Task: estimate the r2SCAN result for the Ba6Bi2O11(112) surface [P1].
Answer: surface energy 0.66 J/m2

Task: estimate the r2SCAN+DMFT at 600 K with a fixed double counting result for Nb2VTe4 [P21/m] (double counting: fixed, bands: r2scan, kelvin: 600).
Answer: magnetic ions' share of the states at the poorer edge of the gap by DMFT, taken as 0 if there is no gap or a wide band sets it 0.00 %

Task: estimate the r2SCAN+rVV10 result for the LiBiPo2(10-17) surface [R-3m] (remark: perhaps lowered by a distortion).
Answer: surface energy 0.36 J/m2

Q: What does r2SCAN give for NdYSc2O6 [P42/nmc] (remark: 4f levels left out)?
A: The computed least direct gap is 4.58 eV.

Q: What does r2SCAN+U give for Fe3RhO6 [R3]?
A: The volume is 10.3 Å³/atom.

Q: What does r2SCAN+rVV10 give for GaSb [R-3m]?
A: The bulk modulus is 54 GPa.
In experiments on GaSb (zincblende, F-43m), the bulk modulus is 56.35 GPa (single crystal, 300 K).

Task: estimate the r2SCAN result for Fe3TcO8 [C2].
Answer: density 5.12 g/cm³, energy above competing phases 142 meV/atom and cohesive energy 5.03 eV/atom

Q: What does r2SCAN give for silicon dioxide [Pn-3m]?
A: The computed band gap is 5.74 eV.
Measurements on SiO2 (hexagonal, P3121) find a band gap of 8.9 eV (direct).